Computed values

GGA-PBEsol run on orthorhombic CoNi [#62] finished: net moment = 1.17 μB/atom; vs lab value: CoNi (Fm-3m): saturation moment per atom 1.2 μB (extrapolated to 0 K and infinite field, magnetic induction)